Simulation summary

## diamond-cubic Ge (Fd-3m), interstitial C, at the measured lattice, charge +1, spin 1/2, about C2v symmetry, nucleus: Ge with 4 Ge at 2.43 to 2.45 Å, 3.44 Å from the atom with the most spin, mean of 4 alike
DD-PBE0 on HSE06 geometries results
remark: the isotropic part lacks core polarization
⁷³Ge isotropic HF parameter a: -11.7 MHz
b(⁷³Ge) (hyperfine tensor with A∥ = a + 2b): -1.64 MHz

## rutile GeO₂, Zn substituting for Ge, charge -1, spin 1/2, about D2h symmetry, nucleus: Ge with 6 O at 1.84 to 1.93 Å, 2.87 Å from the atom with the most spin, mean of 2 alike
DD-PBE0 on HSE06 geometries results
remark: the isotropic part lacks core polarization
⁷³Ge isotropic HF parameter a: 12.6 MHz
b(⁷³Ge) (hyperfine tensor with A∥ = a + 2b): -0.14 MHz

## zinc-blende SiGe (F-43m), Cr on Si's site, an ordered alloy, charge -1, spin 3/2, about C3v symmetry, nucleus: Ge with 3 Si at 2.36 to 2.37 Å and 1 Cr at 2.45 Å, 2.45 Å from the atom with the most spin
r2SCAN on HSE06 geometries results
remark: may be spin-contaminated; the isotropic part lacks core polarization
⁷³Ge isotropic HF parameter a: 14.4 MHz
b(⁷³Ge) (hyperfine tensor with A∥ = a + 2b): 0.13 MHz